Crystal  Space group  Case  Method  Calculated energy band gap [eV]
Pd5Au  C2/m  (100) surface, 4.5 Å film  HSE06  0.00
orthorhombic ZrTiGe₂O₈  Cmm2  -  LDA  1.72
rhombohedral KBiSTe  R3m  (112̄0) surface, 4.3 Å thin film  PBEsol  1.91
TaMo  -  (001) slab, thickness ≈ 11 Å, indexed as {110} in the underlying cubic cell, W substituted for the outermost Ta  r2SCAN  0.00